Na2Tl3RhF9 [P-3m1]; r²SCAN; shortest Rh–F distance 1.93 angstrom; shortest Na–F distance 2.25 angstrom; shortest Tl–F distance 2.57 angstrom
Sr3RhTi2O9 [P4/mmm]; r²SCAN; 4d-projected electron count per Rh site in the occupied bands 6.9; E_F-referenced center of mass of the occupied Rh 4d partial DOS -4.04 eV; 3d-projected electron count per Ti site in the occupied bands 2.0; E_F-referenced center of mass of the occupied Ti 3d partial DOS -4.26 eV; 2p-projected electron count per O site in the occupied bands 5.0; E_F-referenced center of mass of the occupied O 2p partial DOS -3.33 eV
MnAl4 [Cm]; r²SCAN; total magnetic moment per atom 0.0 Bohr magnetons per atom
K2NaAs [P63/mmc]; r2SCAN+rVV10; effective mass of electrons in the (001) plane 0.16 mₑ; c-axis electron effective mass 0.18 mₑ
Mg3In2Bi [P4/mmm]; r²SCAN; absorption cross section per unit volume of a small sphere in water from 400 to 700 nm 7.6 μm²/μm³; absorption cross section per unit volume of a small sphere in water from 700 to 1350 nm 2.1 μm²/μm³
La2MgCu3 [P-3m1]; r²SCAN; absorption cross section per unit volume of a small sphere in water from 400 to 700 nm 22 μm²/μm³; absorption cross section per unit volume of a small sphere in water from 700 to 1350 nm 5.9 μm²/μm³
NiPt(BO3)2 [R-3]; r2SCAN+U; second-order elastic constant C11 403 GPa; second-order elastic constant C12 138 GPa; second-order elastic constant C13 122 GPa; second-order elastic constant C33 220 GPa; second-order elastic constant C44 88.6 GPa; second-order elastic constant C14 35.9 GPa
WMoC [P21/c]; r²SCAN; worst-axis resistivity scaling figure of merit ρ_0 × λ 14.5 ×10⁻¹⁶ Ω m²